## amorphous form of InGaZnO₄, Ga atom (bonded to 4 O; 3.16 Å from the defect) at interstitial H (charge -1; as a hydroxyl; nearest metals Ga at 2.5 Å, Ga at 2.7 Å, In at 2.8 Å, Ga at 3.2 Å and Zn at 3.2 Å)
r2SCAN results
remark: such values missed their lab check; a learned potential made the glass; it may ionize in a larger cell; metals trap two of the electrons, and in HSE06 such forms are almost never as stable as charge +1; includes a lasting rearrangement of the glass
⁷¹Ga quadrupole coupling constant (C_Q): 21.0 MHz
EFG asymmetry parameter η: 0.60

## amorphous form of Ga₂O₃, Ga atom (bonded to 5 O; 2.70 Å from the defect) at an O vacancy (charge +2; the missing O was bonded to 3 Ga; nearest metals Ga at 2.0 Å, Ga at 2.1 Å, Ga at 2.7 Å, Ga at 3.0 Å and Ga at 3.0 Å)
LAK on r²SCAN geometries results
remark: such values missed their lab check; a learned potential made the glass
⁷¹Ga quadrupole coupling constant (C_Q): -26.8 MHz